Q: What does r2SCAN give for AsNa$_2$NbO$_6$ (C2/c)?
A: The electrons per atom (filled shells, Nb 4d) is 2.6, the band centre from the valence band top (filled shells, Nb 4d) is -3.21 eV, the electrons per atom (filled shells, As 4s) is 0.5, the band centre from the valence band top (filled shells, As 4s) is -8.15 eV, the electrons per atom (filled shells, As 4p) is 1.2 and the band centre from the valence band top (filled shells, As 4p) is -4.41 eV.

Q: What does r2SCAN give for La3Rh2Pd2Sn4 (Immm)?
A: The volume is 24.2 Å³/atom.

Q: What does r2SCAN+U+rVV10 give for Br$_6$KMnSr (P-31c)?
A: The site moments (Mn) is 4.17 μB and the site moments (Br) is -0.05 μB.

Q: What does r2SCAN give for CRh$_6$Sc$_2$ (Fm-3m)?
A: The formation energy is -0.69 eV/atom.

Task: estimate the HSE06 result for Ra2NiCoS4 (P4mm).
Answer: calculated least direct gap 1.45 eV

Q: What does r2SCAN give for AuRh$_4$Zn$_5$ (P4/mmm)?
A: The mean Bader charge (Rh) is -0.48 e, the mean Bader charge (Au) is -0.53 e and the mean Bader charge (Zn) is 0.49 e.

Task: estimate the r2SCAN result for B$_{36}$CSi$_9$Y$_2$ (Cm).
Answer: bulk modulus 173 GPa

Q: What does r2SCAN give for CaVMnP2 (I-4m2)?
A: The reflectance (450 nm) is 40 %, the reflectance (550 nm) is 41 %, the reflectance (633 nm) is 39 % and the reflectance (650 nm) is 39 %.